{"formula": "SiH4 adsorbed on Ni/Si-terminated NiSi(111) precovered with 1.7 CH2CHCH2 per nm²", "case": "1.16 nm² cell", "xc": "r2SCAN+rVV10//rev-vdW-DF2", "remark": "the same calculation in rev-vdW-DF2 missed its lab check on clean surfaces; it may split as it lands", "adsorption energy E_ads (negative = bound) [eV]": -0.42}
{"formula": "CH3OH adsorbed on Mo(321) precovered with 1.2 C6H6 per nm²", "case": "1.67 nm² cell", "xc": "RPBE//rev-vdW-DF2", "remark": "the same calculation in rev-vdW-DF2 missed its lab check on clean surfaces", "adsorption energy E_ads (negative = bound) [eV]": -0.38}
{"formula": "BCl3 adsorbed on α-cristobalite SiO2(101) with 4.9 OCH3 per nm²", "case": "coverage 0.61 per nm², intact", "xc": "RPBE-D3//r2SCAN+rVV10", "remark": "not checked against measurements; distant slab atoms move, so it may depend on the cell's size; at best metastable, as a reacted form is lower in r2SCAN+rVV10", "adsorption energy (negative if bound) [eV]": -0.33}
{"formula": "AlHI2 on θ-CuAl2(101), Al/Cu termination", "xc": "optB88-vdW//rev-vdW-DF2", "remark": "the same calculation in rev-vdW-DF2 missed its lab check", "adsorption energy E_ads (negative = bound) [eV]": -1.76, "E_form (ref. Al(s), HI(g), H2(g)) [eV]": -3.39}